First-principles data

Fe2CrW2N5 (space group R3m) / r2SCAN / net magnetic moment: 0.30 μB/atom
NaVO<sub>3</sub> (space group Cc, #9), (010) facet / r²SCAN+rVV10 / ionization energy: 6.95 eV